r2SCAN gives the HfSiO4–Y3Be interface (remark: a learned potential made the glass; this method failed a lab check: effective work function on HfO₂) an effective work function of 3.68 eV.

r2SCAN gives InTa on amorphous HfO2 (remark: a learned potential made the glass; this method failed a lab check: effective work function on HfO₂) an effective work function of 4.05 eV.

r2SCAN gives the Al2O3–Ir3Hf interface (remark: a learned potential made the glass; this method failed a lab check: effective work function on HfO₂) an effective work function of 4.60 eV.

r2SCAN predicts that the ZrO2–Re3Hf interface (remark: a learned potential made the glass; this method failed a lab check: effective work function on HfO₂) has an effective work function of 3.87 eV.

r2SCAN gives the Al2O3–Au interface (remark: a learned potential made the glass; this method failed a lab check: effective work function on HfO₂) an effective work function of 5.20 eV.

r2SCAN predicts that the Al2O3–LaPt interface (remark: a learned potential made the glass; this method failed a lab check: effective work function on HfO₂) has an effective work function of 3.43 eV.

r2SCAN gives Au3Pt on amorphous HfSiO4 (remark: a learned potential made the glass; this method failed a lab check: effective work function on HfO₂) an effective work function of 5.22 eV.

r2SCAN gives Ag3Ti on amorphous ZrO2 (remark: a learned potential made the glass; this method failed a lab check: effective work function on HfO₂) an effective work function of 3.89 eV.

r2SCAN gives the HfO2–TiZr interface (remark: a learned potential made the glass; this method failed a lab check: effective work function on HfO₂) an effective work function of 3.57 eV.

r2SCAN gives the HfO2–La3Ir interface (remark: a learned potential made the glass; this method failed a lab check: effective work function on HfO₂) an effective work function of 3.29 eV.

r2SCAN predicts that the HfSiO4–PtTi interface (remark: a learned potential made the glass; this method failed a lab check: effective work function on HfO₂) has an effective work function of 4.04 eV.

r2SCAN gives HfPt on amorphous HfO2 (remark: a learned potential made the glass; this method failed a lab check: effective work function on HfO₂) an effective work function of 3.59 eV.

r2SCAN predicts that Sr3Pt on amorphous ZrO2 (remark: a learned potential made the glass; this method failed a lab check: effective work function on HfO₂) has an effective work function of 3.56 eV.

r2SCAN gives the ZrO2–Pt3Al interface (remark: a learned potential made the glass; this method failed a lab check: effective work function on HfO₂) an effective work function of 4.75 eV.

r2SCAN predicts that the ZrO2–NbPt interface (remark: a learned potential made the glass; this method failed a lab check: effective work function on HfO₂) has an effective work function of 4.14 eV.

r2SCAN gives the HfO2–CoLa interface (remark: a learned potential made the glass; this method failed a lab check: effective work function on HfO₂) an effective work function of 3.31 eV.